Calculated properties

Q: What does HSE06 with r2SCAN's spin-orbit shift give for BiOBr on SnSe2?
A: The theoretical Eg(bottom layer) is 1.452 eV and the theoretical Eg(top layer) is 3.083 eV.